Computed values

Formula	Case	Method	Remark	F passivation (binding) energy vs. interstitial F at 8.4 Å depth in Si₀.₅Ge₀.₅, EF − E_VBM = 0 in Si₀.₅Ge₀.₅, positive if bound [eV]	ΔEb (positive if bound) with respect to F_i 8.4 Å deep in the Si₀.₅Ge₀.₅, EF at midgap(Si₀.₅Ge₀.₅) [eV]	F binding energy, interstitial reference 8.4 Å into the Si₀.₅Ge₀.₅ (positive = bound), n-type limit with EF at the Si₀.₅Ge₀.₅ CBM [eV]
(V_O + F) complex near the SiO₂/Si₀.₅Ge₀.₅(001) interface with Si₀.₅Ge₀.₅ coherently strained to Si	0.3 Å from interface 1 on the Si₀.₅Ge₀.₅ side	hybrid DFT (HSE06)	one site in one model; not checked against measurements	1.82	1.80	1.67